Simulation summary

## Ba2O3Sr(10-10) surface in P-3m1, top layer BaO, then SrO
DFT (r2SCAN) results
outward shift δz of outer Ba atoms with respect to mid-slab: -0.07 angstrom
outward shift δz of outer O atoms with respect to mid-slab: -0.56 angstrom

## As2BaGa2 in P2_1/c, substitutional Ge impurity at the As site (Ge_{As}), 4e site, x = 0.24, y = 0.68, z = 0.05, in the growth limit that most favours the defect
r2SCAN+rVV10 with HSE06 band edges results
formation energy (charge 0, Fermi level at VBM): 0.94 eV
formation energy (charge -1, Fermi level at VBM): 1.18 eV

## BBaFO3Zn in P-6, substitutional Si impurity at the B site (Si_{B}), in the growth environment that most promotes this defect
r2SCAN with HSE06 band edges results
formation energy (E_F = E_g/2): 2.49 eV

## normal spinel Mg2O4Ti, substitutional Pr impurity at the Mg site (Pr_{Mg})
r2SCAN with HSE06 band edges results
remark: further charges may be stable; 4f levels left out
donor level (+/0) above E_v: 5.21 eV
donor level (+/0) below E_c: 1.09 eV